formula  space group  method  lowest optical phonon at the zone centre (negative if imaginary) [cm⁻¹]
BaZn$_2$SiGe  #44  PET-MAD-S 1.6 (machine-learned potential)  40.76